Simulation summary

| Compound | Space group | System | Method | Remark | Result |
|---|---|---|---|---|---|
| CsBiSSe | R3m | - | DD-r2SCANH | - | computed band gap 2.03 eV |
| Sb3Te4 | P63/m | - | PET-OMAD-S (machine-learned potential) | without LO-TO splitting | top optical phonon 162 cm⁻¹ |
| RaSrCaFeS6 | F-43m | spin polarization neglected | PBEsol | - | volume 22.4 Å³ per atom |
| Ge6SSe4Te | P3m1 | - | PET-OMat-S (machine-learned potential) | - | lowest optical phonon at the zone centre (negative if imaginary) 30.55 cm⁻¹ |
| In3AlN2As2 | Pm | - | PBEsol | - | density of states within about 0.2 eV of the Fermi level 0.101 states/eV per atom |
| Y5Ti3N8 | R-3m | - | r2SCAN | - | lattice constant a 6.541 Å; lattice constant c 16.13 Å; density 5.838 g/cm³; mean distance to the nearest neighbour 2.266 Å |
| CaAuZn | Pnma | - | r2SCAN | - | lattice constant a 7.181 Å; lattice constant b 4.524 Å; lattice constant c 7.788 Å; density 7.940 g/cm³; mean distance to the nearest neighbour 2.792 Å |
| USi3 | Pm-3m | under biaxial strain of +1% in the (001) plane | r2SCAN | - | lowest optical phonon at the zone centre (negative if imaginary) 167.5 cm⁻¹ |
| Mn6N | P-31m | - | OFR2 | - | density of states within about 0.2 eV of the Fermi level 1.054 states/eV per atom |
| FeAgO4 | I-4 | - | HSE06 | - | volume 15.0 Å³ per atom |
| Nb3MoN4 | P-6m2 | - | r2SCAN | - | volume 10.5 Å³ per atom |
| MoPO4 | Cmcm | pressure: 15 GPa | r2SCAN | not the ground state | elastic Debye temperature 575.5 K |